Calculated properties

CdSe2 [P-421m] / r2SCAN+rVV10 / bulk modulus K 34 GPa
Mg2Zn2Te3Se [P-4m2] / r²SCAN / bulk modulus K 46 GPa
KVN2 [C2/c] / r2SCAN+rVV10 / bulk modulus K 37 GPa
RbSc7Ta2B16O2 [R-3m] / r2SCAN+rVV10 / bulk modulus K 199 GPa
LuTaOs2 [Fm-3m] / r2SCAN+rVV10 / bulk modulus K 241 GPa
LaNiAl [P-62m] / r²SCAN / bulk modulus K 77 GPa
KB5C [P4mm] / r²SCAN / bulk modulus K 156 GPa
LiCo15(TeO3)8F16 [P1] / r2SCAN+U / bulk modulus K 78 GPa